- CuGaI$_{2}$ [P3m1, trigonal]: HSE06+D3 calculated electronic band gap 2.18 eV